According to SevenNet-0 (machine-learned potential), Li6CdCl8 (space group Fm-3m) has a formation energy per atom of -1.73 eV atom⁻¹.
According to rev-vdW-DF2, CdSnS2 (space group P4mm) has a formation energy per atom of -0.37 eV atom⁻¹.
According to r2SCAN, ordered Hf0.5Zr0.5GeO4 (space group C222) has a formation energy per atom of -2.73 eV atom⁻¹.
At the PET-MAD-S 1.6 (machine-learned potential) level, CaHgBr3 (space group R3c) shows a formation energy per atom of -1.51 eV atom⁻¹.